Simulation summary

BEEF-vdW predicts that TaMoSe4 [Cm] has a density of states within about 0.4 eV of the Fermi energy of 0.319 states/eV per atom.
v2-sregTM gives a neutral vacant Ni site (Va<sub>Ni</sub>) (next to 3 Ge, 5 Ni, 3 Ru and 3 Si) in Ru<sub>2</sub>Ni<sub>5</sub>Ge<sub>2</sub>Si<sub>2</sub> [P3m1] (33-atom cell) a density of states within about 0.4 eV of the Fermi energy of 0.610 states/eV per atom.